When P on In's site in bixbyite In2O3 [Ia-3] (charge +2, C2 symmetry) is calculated with DFT-r2SCAN, the ⟨d(P–O)⟩ over 4 O neighbors of the defect P is 1.573 Å and the total spin moment m$_{spin}$ is 0 Bohr magnetons.
When the complex formed by P on the Si site and Ge on the Si site in α-quartz SiO$_{2}$ [P3$_{2}$21] (C1-symmetric defect with net charge +1) is calculated with HSE06 at r2SCAN's lattice, the ⟨d(P–O)⟩ over 4 O neighbors of the defect P is 1.529 Å.